{"formula": "InGaSb2(11-20)", "sg": "P3m1", "case": "thickness t = 6.8 Å", "xc": "PBE", "mean nearest-neighbor separation [angstrom]": 2.728, "extent of the slab's atomic coordinates along the surface normal [angstrom]": 5.181, "shortest interatomic distance [angstrom]": 2.660}
{"formula": "HgS(10-10)", "sg": "P6_3mc", "case": "thickness t = 3.6 Å", "xc": "PBEsol", "mean nearest-neighbor separation [angstrom]": 2.360, "extent of the slab's atomic coordinates along the surface normal [angstrom]": 3.651, "shortest interatomic distance [angstrom]": 2.287}
{"formula": "Sn2GeS5Se", "case": "2D sheet", "xc": "PBE", "mean nearest-neighbor separation [angstrom]": 2.500, "vertical distance between the top and bottom atoms [angstrom]": 3.052, "lattice parameter a [angstrom]": 6.324, "cell length b [angstrom]": 10.92, "average distance from Sn to its 6 nearest neighbors [angstrom]": 2.614, "average distance from Ge to its 6 nearest neighbors [angstrom]": 2.480}
{"formula": "V2C(10-10)", "sg": "P-3m1", "case": "thickness t = 9.9 Å", "xc": "PBEsol", "mean nearest-neighbor separation [angstrom]": 1.980, "extent of the slab's atomic coordinates along the surface normal [angstrom]": 8.533, "shortest interatomic distance [angstrom]": 1.938}
{"formula": "Ta2O5(010)", "sg": "Cmmm", "case": "thickness t = 13.0 Å", "xc": "PBEsol", "mean nearest-neighbor separation [angstrom]": 1.930, "extent of the slab's atomic coordinates along the surface normal [angstrom]": 11.02, "shortest interatomic distance [angstrom]": 1.881}
{"formula": "TiSiO4(100)", "sg": "Cmmm", "case": "thickness t = 15.6 Å", "xc": "PBEsol", "mean nearest-neighbor separation [angstrom]": 1.794, "extent of the slab's atomic coordinates along the surface normal [angstrom]": 15.05, "shortest interatomic distance [angstrom]": 1.683}
{"formula": "NiAgIn3", "sg": "P3m1", "case": "(11-20) surface, 9.3 Å film", "xc": "PBE", "mean nearest-neighbor separation [angstrom]": 2.702, "extent of the slab's atomic coordinates along the surface normal [angstrom]": 7.779, "shortest interatomic distance [angstrom]": 2.588}
{"formula": "InBP2", "case": "thin (11-20)-oriented layer, ≈7-Å-thick layer with the outermost P substituted by N, indices in the ordered crystal's lattice basis", "xc": "PBEsol", "mean nearest-neighbor separation [angstrom]": 1.896, "vertical distance between the top and bottom atoms [angstrom]": 5.096, "first-neighbor distance from a substitutional site to the film's host atoms [angstrom]": 1.386}
{"formula": "Al2CS(11-20)", "sg": "R-3m", "case": "thickness t = 4.8 Å", "xc": "PBE", "mean nearest-neighbor separation [angstrom]": 2.044, "extent of the slab's atomic coordinates along the surface normal [angstrom]": 3.685, "shortest interatomic distance [angstrom]": 1.652}
{"formula": "SnMgO2(100)", "sg": "P4/nmm", "case": "thickness t = 7.8 Å", "xc": "PBE", "mean nearest-neighbor separation [angstrom]": 2.027, "extent of the slab's atomic coordinates along the surface normal [angstrom]": 6.878, "shortest interatomic distance [angstrom]": 1.866}
{"formula": "β-Ga2O3(100)", "case": "thickness t = 11.8 Å", "xc": "LDA", "mean nearest-neighbor separation [angstrom]": 1.851, "extent of the slab's atomic coordinates along the surface normal [angstrom]": 9.939, "shortest interatomic distance [angstrom]": 1.817}
{"formula": "In4NPAs2", "sg": "Cm", "case": "(010) surface, 4.1 Å film", "xc": "PBE", "mean nearest-neighbor separation [angstrom]": 2.336, "extent of the slab's atomic coordinates along the surface normal [angstrom]": 3.553, "shortest interatomic distance [angstrom]": 2.084}
{"formula": "Sn2ZnO3", "sg": "P2_1/m", "case": "2D sheet, number of layers: 1", "xc": "PBE+D3(BJ)", "mean nearest-neighbor separation [angstrom]": 2.107, "vertical distance between the top and bottom atoms [angstrom]": 3.028, "lattice parameter a [angstrom]": 3.796, "cell length b [angstrom]": 11.54}
{"formula": "hcp Co", "sg": "P63/mmc", "case": "(0001) surface, 14.1 Å film", "xc": "PBE", "mean nearest-neighbor separation [angstrom]": 2.444, "extent of the slab's atomic coordinates along the surface normal [angstrom]": 12.00, "shortest interatomic distance [angstrom]": 2.426}
{"formula": "BeZnO2", "sg": "I-42d", "case": "(110) surface, 9.1 Å film", "xc": "PBE", "mean nearest-neighbor separation [angstrom]": 1.697, "extent of the slab's atomic coordinates along the surface normal [angstrom]": 7.923, "shortest interatomic distance [angstrom]": 1.534}
{"formula": "SrMgO2(001)", "sg": "Pnma", "case": "thickness t = 16.3 Å", "xc": "PBEsol", "mean nearest-neighbor separation [angstrom]": 2.112, "extent of the slab's atomic coordinates along the surface normal [angstrom]": 15.06, "shortest interatomic distance [angstrom]": 1.874}